DFT results

[r²SCAN+rVV10] a-SiO2 surface at a coverage of 4.1 OH/nm², band of the twist of CH2 bonded to C and Si (mixed with the rock of CH3 bonded to C; the lower in wavenumber of 2 such; one mode per cell) at the reacting site after the step O-H* + O-Si(nPr)Cl2* → (O)2Si(nPr)Cl* + HCl (earlier: Si(nPr)Cl3 binds at O-H and loses Cl as HCl), 1.5 nm² supercell (remark: one small patch, and a learned potential made the glass; the product may have lower forms): participation of the named motion in the band = 46 %